Simulation summary

magnesium metasilicate post-perovskite, scandium replacing magnesium (ScMg), substitution level 1/6 by PET-OMat-S (machine-learned potential) -> substitution energy E_sub -0.01 eV
TaGe2 (P3212), Sb substituting for Ge, 1 in 18 by PBEsol -> substitution energy E_sub 1.00 eV
TiZn6 (No. 166), neutral titanium antisite on the zinc site (TiZn) (next to 3 Ti and 8 Zn), supercell size: 28 atoms, chemical potential limit: Zn-rich by r²SCAN -> defect formation energy 1.76 eV
Nb2CN (No. 187), neutral carbon antisite on the nitrogen site (CN), 32-atom supercell by HSE06 -> density of states N(E) averaged over approximately EF ± 0.4 eV 0.347 states/eV per atom
Pb7S4Se3 (No. 12), neutral selenium antisite on the lead site (SePb) (site 4 of 4), 42-atom supercell by HSE06 -> calculated largest energy gap near the Fermi level 0.942 eV, calculated E_gap (HOMO-LUMO) 0.942 eV
ScTaRuFe (No. 216), (110) face, 8.7 Å thin film by r²SCAN -> density of states N(E) averaged over approximately EF ± 0.2 eV 0.748 states/eV per atom
Ti4O7 (P-1), V substituting for Ti (site 4 of 4), 1 in 16 by r²SCAN (remark: doubtful: the cells may be in different spin or electronic states, so their differences needn't come from the stated change) -> average distance from the impurity site to the 6 nearest atoms 2.040 angstrom, change in average atomic volume -0.150 %
Zr3B4 (No. 71), (100) face, 8.0 Å thin film by PBEsol -> surface energy γ 3.08 J m⁻²